First-principles data

CeOsSi (P4/nmm) was studied in r²SCAN, where its Drude plasma frequency equals 2.22 eV, its RMS Fermi velocity equals 2.04 ×10⁵ m/s, its product of resistivity and mean free path equals 22.7 ×10⁻¹⁶ Ω m², its minimum plasma frequency equals 2.02 eV, its max. plasma freq. equals 2.31 eV and its product of resistivity and electron mean free path along the most favourable axis equals 20.7 ×10⁻¹⁶ Ω m². AgMn2GeTe4 (I-42m) was studied in r2SCAN+rVV10, where its Drude plasma frequency equals 0.44 eV, its RMS Fermi velocity equals 2.42 ×10⁵ m/s, its product of resistivity and mean free path equals 731 ×10⁻¹⁶ Ω m², its minimum plasma frequency equals 0.42 eV, its max. plasma freq. equals 0.46 eV and its product of resistivity and electron mean free path along the most favourable axis equals 597 ×10⁻¹⁶ Ω m². monoclinic V2SeS3 (No. 6) was studied in r2SCAN+rVV10, where its Drude plasma frequency equals 1.16 eV, its RMS Fermi velocity equals 2.12 ×10⁵ m/s, its product of resistivity and mean free path equals 101 ×10⁻¹⁶ Ω m², its minimum plasma frequency equals 0.48 eV, its max. plasma freq. equals 1.56 eV and its product of resistivity and electron mean free path along the most favourable axis equals 70.1 ×10⁻¹⁶ Ω m². Within r²SCAN, tetragonal LaPt2GeSi (No. 129) is found to have a Drude plasma frequency of 4.59 eV, an RMS Fermi velocity of 5.44 ×10⁵ m/s, a product of resistivity and mean free path of 13.5 ×10⁻¹⁶ Ω m², a minimum plasma frequency of 1.79 eV, a max. plasma freq. of 5.48 eV and a product of resistivity and electron mean free path along the most favourable axis of 9.57 ×10⁻¹⁶ Ω m². monoclinic Ca3InSn3 (No. 12) was studied in r²SCAN, where its Drude plasma frequency equals 2.03 eV, its RMS Fermi velocity equals 3.39 ×10⁵ m/s, its product of resistivity and mean free path equals 43.1 ×10⁻¹⁶ Ω m², its minimum plasma frequency equals 1.62 eV, its max. plasma freq. equals 2.24 eV and its product of resistivity and electron mean free path along the most favourable axis equals 36.4 ×10⁻¹⁶ Ω m². Within r²SCAN, tetragonal LaPt2GaSi (No. 129) is found to have a Drude plasma frequency of 4.28 eV, an RMS Fermi velocity of 5.14 ×10⁵ m/s, a product of resistivity and mean free path of 14.4 ×10⁻¹⁶ Ω m², a minimum plasma frequency of 1.96 eV, a max. plasma freq. of 5.06 eV and a product of resistivity and electron mean free path along the most favourable axis of 10.4 ×10⁻¹⁶ Ω m². Within r²SCAN, LaAuZnIn (F-43m) is found to have a Drude plasma frequency of 6.14 eV, an RMS Fermi velocity of 9.21 ×10⁵ m/s and a product of resistivity and mean free path of 12.3 ×10⁻¹⁶ Ω m². LaZnNiFeO6 (Cm) was studied in r2SCAN+U, where its Drude plasma frequency equals 0.64 eV, its RMS Fermi velocity equals 2.04 ×10⁵ m/s, its product of resistivity and mean free path equals 265 ×10⁻¹⁶ Ω m², its minimum plasma frequency equals 0.41 eV, its max. plasma freq. equals 0.73 eV and its product of resistivity and electron mean free path along the most favourable axis equals 208 ×10⁻¹⁶ Ω m². monoclinic Fe4CoNi (No. 12) was studied in r²SCAN, where its Drude plasma frequency equals 6.84 eV, its RMS Fermi velocity equals 5.34 ×10⁵ m/s, its product of resistivity and mean free path equals 7.82 ×10⁻¹⁶ Ω m², its minimum plasma frequency equals 6.67 eV, its max. plasma freq. equals 7.03 eV and its product of resistivity and electron mean free path along the most favourable axis equals 6.40 ×10⁻¹⁶ Ω m². Within r²SCAN, orthorhombic NbPdPt2 (No. 59) is found to have a Drude plasma frequency of 4.13 eV, an RMS Fermi velocity of 4.72 ×10⁵ m/s, a product of resistivity and mean free path of 15.0 ×10⁻¹⁶ Ω m², a minimum plasma frequency of 2.94 eV, a max. plasma freq. of 4.87 eV and a product of resistivity and electron mean free path along the most favourable axis of 11.1 ×10⁻¹⁶ Ω m². tetragonal FePd2Pt6 (No. 136) was studied in r²SCAN, where its Drude plasma frequency equals 5.20 eV, its RMS Fermi velocity equals 4.35 ×10⁵ m/s, its product of resistivity and mean free path equals 9.34 ×10⁻¹⁶ Ω m², its minimum plasma frequency equals 5.14 eV, its max. plasma freq. equals 5.32 eV and its product of resistivity and electron mean free path along the most favourable axis equals 8.91 ×10⁻¹⁶ Ω m². Nb3VS6 (P6322) was studied in r²SCAN, where its Drude plasma frequency equals 0.45 eV, its RMS Fermi velocity equals 2.14 ×10⁵ m/s, its product of resistivity and mean free path equals 778 ×10⁻¹⁶ Ω m², its minimum plasma frequency equals 0.42 eV, its max. plasma freq. equals 0.49 eV and its product of resistivity and electron mean free path along the most favourable axis equals 642 ×10⁻¹⁶ Ω m². tetragonal HfTiMn2 (No. 123) was studied in r²SCAN, where its Drude plasma frequency equals 5.57 eV, its RMS Fermi velocity equals 4.17 ×10⁵ m/s, its product of resistivity and mean free path equals 7.34 ×10⁻¹⁶ Ω m², its minimum plasma frequency equals 5.48 eV, its max. plasma freq. equals 5.62 eV and its product of resistivity and electron mean free path along the most favourable axis equals 6.91 ×10⁻¹⁶ Ω m². Y2FeNi9 (Cmmm) was studied in r²SCAN, where its Drude plasma frequency equals 3.93 eV, its RMS Fermi velocity equals 3.41 ×10⁵ m/s, its product of resistivity and mean free path equals 13.0 ×10⁻¹⁶ Ω m², its minimum plasma frequency equals 3.85 eV, its max. plasma freq. equals 3.99 eV and its product of resistivity and electron mean free path along the most favourable axis equals 12.9 ×10⁻¹⁶ Ω m². Within r²SCAN, monoclinic W3Mo (No. 8) is found to have a Drude plasma frequency of 6.79 eV, an RMS Fermi velocity of 8.31 ×10⁵ m/s, a product of resistivity and mean free path of 9.96 ×10⁻¹⁶ Ω m², a minimum plasma frequency of 6.77 eV, a max. plasma freq. of 6.82 eV and a product of resistivity and electron mean free path along the most favourable axis of 9.91 ×10⁻¹⁶ Ω m². Within r²SCAN, tetragonal Ti2Pd2In (No. 127) is found to have a Drude plasma frequency of 3.64 eV, an RMS Fermi velocity of 3.43 ×10⁵ m/s, a product of resistivity and mean free path of 13.9 ×10⁻¹⁶ Ω m², a minimum plasma frequency of 2.62 eV, a max. plasma freq. of 5.11 eV and a product of resistivity and electron mean free path along the most favourable axis of 8.23 ×10⁻¹⁶ Ω m². Within r²SCAN, tetragonal Mg8In (No. 139) is found to have a Drude plasma frequency of 6.71 eV, an RMS Fermi velocity of 10.3 ×10⁵ m/s, a product of resistivity and mean free path of 12.1 ×10⁻¹⁶ Ω m², a minimum plasma frequency of 6.58 eV, a max. plasma freq. of 6.96 eV and a product of resistivity and electron mean free path along the most favourable axis of 11.4 ×10⁻¹⁶ Ω m². tetragonal Y4Ni3In16 (No. 123) was studied in r²SCAN, where its Drude plasma frequency equals 3.47 eV, its RMS Fermi velocity equals 5.23 ×10⁵ m/s, its product of resistivity and mean free path equals 23.1 ×10⁻¹⁶ Ω m², its minimum plasma frequency equals 2.42 eV, its max. plasma freq. equals 3.89 eV and its product of resistivity and electron mean free path along the most favourable axis equals 18.7 ×10⁻¹⁶ Ω m². Within r²SCAN, tetragonal MgZnMn4S8 (No. 119) is found to have a Drude plasma frequency of 1.76 eV, an RMS Fermi velocity of 2.84 ×10⁵ m/s, a product of resistivity and mean free path of 48.4 ×10⁻¹⁶ Ω m², a minimum plasma frequency of 1.70 eV, a max. plasma freq. of 1.80 eV and a product of resistivity and electron mean free path along the most favourable axis of 44.7 ×10⁻¹⁶ Ω m². CaLaPt8B2 (P6/mmm) was studied in r²SCAN, where its Drude plasma frequency equals 3.85 eV, its RMS Fermi velocity equals 5.43 ×10⁵ m/s, its product of resistivity and mean free path equals 20.2 ×10⁻¹⁶ Ω m², its minimum plasma frequency equals 2.99 eV, its max. plasma freq. equals 5.16 eV and its product of resistivity and electron mean free path along the most favourable axis equals 12.2 ×10⁻¹⁶ Ω m². orthorhombic Mn2Co (No. 62) was studied in r²SCAN, where its Drude plasma frequency equals 2.13 eV, its RMS Fermi velocity equals 1.80 ×10⁵ m/s, its product of resistivity and mean free path equals 21.4 ×10⁻¹⁶ Ω m², its minimum plasma frequency equals 1.96 eV, its max. plasma freq. equals 2.40 eV and its product of resistivity and electron mean free path along the most favourable axis equals 16.7 ×10⁻¹⁶ Ω m². cubic Y4PtIn12 (No. 229) was studied in r²SCAN, where its Drude plasma frequency equals 3.03 eV, its RMS Fermi velocity equals 6.02 ×10⁵ m/s and its product of resistivity and mean free path equals 35.0 ×10⁻¹⁶ Ω m². Within r²SCAN, monoclinic HfZr2Co4As4 (No. 6) is found to have a Drude plasma frequency of 1.05 eV, an RMS Fermi velocity of 1.35 ×10⁵ m/s, a product of resistivity and mean free path of 69.0 ×10⁻¹⁶ Ω m², a minimum plasma frequency of 0.53 eV, a max. plasma freq. of 1.40 eV and a product of resistivity and electron mean free path along the most favourable axis of 45.1 ×10⁻¹⁶ Ω m². Within r²SCAN, tetragonal YMg2ZrAu4 (No. 123) is found to have a Drude plasma frequency of 5.43 eV, an RMS Fermi velocity of 6.51 ×10⁵ m/s, a product of resistivity and mean free path of 11.6 ×10⁻¹⁶ Ω m², a minimum plasma frequency of 5.41 eV, a max. plasma freq. of 5.44 eV and a product of resistivity and electron mean free path along the most favourable axis of 11.6 ×10⁻¹⁶ Ω m². Within r²SCAN, rhombohedral La2ZrCo9 (No. 166) is found to have a Drude plasma frequency of 2.80 eV, an RMS Fermi velocity of 2.15 ×10⁵ m/s, a product of resistivity and mean free path of 17.4 ×10⁻¹⁶ Ω m², a minimum plasma frequency of 2.69 eV, a max. plasma freq. of 3.00 eV and a product of resistivity and electron mean free path along the most favourable axis of 17.2 ×10⁻¹⁶ Ω m². Within r2SCAN+U, rhombohedral Ra4LuMn3O12 (No. 166) is found to have a Drude plasma frequency of 0.86 eV, an RMS Fermi velocity of 0.89 ×10⁵ m/s, a product of resistivity and mean free path of 64.8 ×10⁻¹⁶ Ω m², a minimum plasma frequency of 0.68 eV, a max. plasma freq. of 0.94 eV and a product of resistivity and electron mean free path along the most favourable axis of 56.0 ×10⁻¹⁶ Ω m². Within r²SCAN, orthorhombic TiTaNb (No. 42) is found to have a Drude plasma frequency of 5.25 eV, an RMS Fermi velocity of 3.70 ×10⁵ m/s, a product of resistivity and mean free path of 7.17 ×10⁻¹⁶ Ω m², a minimum plasma frequency of 4.39 eV, a max. plasma freq. of 6.06 eV and a product of resistivity and electron mean free path along the most favourable axis of 5.44 ×10⁻¹⁶ Ω m². Within r²SCAN, tetragonal YbRuRhGe2 (No. 119) is found to have a Drude plasma frequency of 3.65 eV, an RMS Fermi velocity of 3.47 ×10⁵ m/s, a product of resistivity and mean free path of 15.3 ×10⁻¹⁶ Ω m², a minimum plasma frequency of 3.39 eV, a max. plasma freq. of 4.12 eV and a product of resistivity and electron mean free path along the most favourable axis of 12.0 ×10⁻¹⁶ Ω m². tetragonal Mn7SnN2 (No. 123) was studied in r²SCAN, where its Drude plasma frequency equals 3.30 eV, its RMS Fermi velocity equals 3.47 ×10⁵ m/s, its product of resistivity and mean free path equals 16.7 ×10⁻¹⁶ Ω m², its minimum plasma frequency equals 3.24 eV, its max. plasma freq. equals 3.33 eV and its product of resistivity and electron mean free path along the most favourable axis equals 15.6 ×10⁻¹⁶ Ω m². Within r²SCAN, Sr2MgGa (P4/mmm) is found to have a Drude plasma frequency of 4.34 eV, an RMS Fermi velocity of 6.00 ×10⁵ m/s, a product of resistivity and mean free path of 17.4 ×10⁻¹⁶ Ω m², a minimum plasma frequency of 3.69 eV, a max. plasma freq. of 4.63 eV and a product of resistivity and electron mean free path along the most favourable axis of 15.0 ×10⁻¹⁶ Ω m². Within r²SCAN, orthorhombic LiZn5F12 (No. 65) is found to have a Drude plasma frequency of 1.17 eV, an RMS Fermi velocity of 1.33 ×10⁵ m/s, a product of resistivity and mean free path of 55.8 ×10⁻¹⁶ Ω m², a minimum plasma frequency of 0.32 eV, a max. plasma freq. of 1.87 eV and a product of resistivity and electron mean free path along the most favourable axis of 23.9 ×10⁻¹⁶ Ω m². Within r²SCAN, Ba5Sr6 (Immm) is found to have a Drude plasma frequency of 1.43 eV, an RMS Fermi velocity of 2.53 ×10⁵ m/s, a product of resistivity and mean free path of 65.5 ×10⁻¹⁶ Ω m², a minimum plasma frequency of 1.10 eV, a max. plasma freq. of 1.58 eV and a product of resistivity and electron mean free path along the most favourable axis of 54.9 ×10⁻¹⁶ Ω m².